With DFT-HSE06, we obtain for a (101)-oriented Pt4Sn surface (space group I4/m, no. 87) (10.2 Å thick) a density of states within about 0.2 eV of the Fermi energy of 0.567 states/eV per atom. With DFT-r2SCAN, we obtain for a (001)-oriented Au5Ag6Ga surface (space group Immm, no. 71) (6.0 Å thick) (remark: doubtful) a density of states within about 0.2 eV of the Fermi energy of 0.373 states/eV per atom.